HgMg$_2$Te$_3$ (Cc, monoclinic), vacant Hg site by r2SCAN+rVV10 with HSE06 band edges (remark: further charges may be stable) => number of unpaired electrons (q = +2) 0.00, number of unpaired electrons (q = -1) 1, number of unpaired electrons (q = -2) 0.00
NbAlBaO$_5$ (C2/c, monoclinic), substitutional F impurity at the O site, on the 8f position with (x, y, z) = (0.2, 0.43, 0.9) by r2SCAN with HSE06 band edges (remark: further charges may be stable) => number of unpaired electrons (q = +1) 0.00, number of unpaired electrons (q = 0) 1
8H-ZnS, Zn antisite on the S site, Wyck. 2b, frac. coords. 1/3 2/3 0.22 by r2SCAN with HSE06 band edges => number of unpaired electrons (q = +2) 0.00, number of unpaired electrons (q = +1) 1, number of unpaired electrons (q = 0) 0.00, number of unpaired electrons (q = -1) 1
Zn3GaAlSe6 (R3), Ga on Al's site by r2SCAN with HSE06 band edges => number of unpaired electrons (q = +1) 1, number of unpaired electrons (q = 0) 0.00
C$_9$H$_{21}$P (P$\bar{1}$, triclinic), substitutional N impurity at the C site, 2i site at (0.22, 0.33, 0.44) by r2SCAN+rVV10 with HSE06 band edges => number of unpaired electrons (q = +1) 0.00, number of unpaired electrons (q = 0) 1, number of unpaired electrons (q = -1) 0.00
langasite-type NbAl$_3$Ca$_3$Si$_2$O$_{14}$, substitutional La impurity at the Ca site by r2SCAN with HSE06 band edges (remark: further charges may be stable) => number of unpaired electrons (q = +1) 0.00, number of unpaired electrons (q = 0) 1
Mg$_2$CaSrF$_8$ (I$\bar{4}$, tetragonal), vacant F site, at (x, y, z) = (0.18, 0.75, 0.83), Wyckoff 8g by r2SCAN with HSE06 band edges (remark: From another starting structure this defect rearranged the whole cell, so a lower form exists, its energies are upper limits, and its levels may be wrong) => number of unpaired electrons (q = +1) 0.00, number of unpaired electrons (q = 0) 1, number of unpaired electrons (q = -1) 0.00
TaBa$_3$NaO$_6$ (R$\bar{3}$c, rhombohedral), vacant O site by r2SCAN with HSE06 band edges (remark: further charges may be stable) => number of unpaired electrons (q = +2) 0.00, number of unpaired electrons (q = +1) 1, number of unpaired electrons (q = 0) 0.00
Sr$_3$B$_6$O$_{11}$F$_2$ (P2$_1$, monoclinic), substitutional La impurity at the Sr site, Wyckoff position 2a (0.45, 0.16, 0.95) by r2SCAN with HSE06 band edges => number of unpaired electrons (q = +1) 0.00, number of unpaired electrons (q = 0) 1, number of unpaired electrons (q = -1) 0.00
double perovskite ScCa$_2$SbO$_6$, substitutional Mg impurity at the Sc site by r2SCAN with HSE06 band edges (remark: further charges may be stable) => number of unpaired electrons (q = +1) 0.00, number of unpaired electrons (q = 0) 1, number of unpaired electrons (q = -1) 0.00
CaBa$_2$TeO$_6$ (Fm$\bar{3}$m, cubic), vacant O site by r2SCAN with HSE06 band edges (remark: further charges may be stable) => number of unpaired electrons (q = +2) 0.00, number of unpaired electrons (q = +1) 1, number of unpaired electrons (q = 0) 0.00
chalcopyrite InAgTe$_2$, substitutional Sn impurity at the In site by r2SCAN+rVV10 with HSE06 band edges => number of unpaired electrons (q = +1) 0.00, number of unpaired electrons (q = 0) 1
Sc$_2$KF$_7$ (Cmmm, orthorhombic), substitutional Hf impurity at the Sc site by r2SCAN with HSE06 band edges (remark: further charges may be stable) => number of unpaired electrons (q = +1) 0.00, number of unpaired electrons (q = 0) 1
Cu$_2$SiSeS$_2$ (Imm2, orthorhombic), substitutional vanadium impurity at the Cu site by r2SCAN with HSE06 band edges (remark: further charges may be stable) => number of unpaired electrons (q = +2) 2, number of unpaired electrons (q = +1) 3
ZnMgSeS (P3m1, trigonal), substitutional F impurity at the Se site by r2SCAN with HSE06 band edges (remark: further charges may be stable) => number of unpaired electrons (q = +1) 0.00, number of unpaired electrons (q = 0) 1
Sr$_3$GeO$_5$ (P4/ncc, tetragonal), vacant Ge site by r2SCAN with HSE06 band edges => number of unpaired electrons (q = -4) 0.00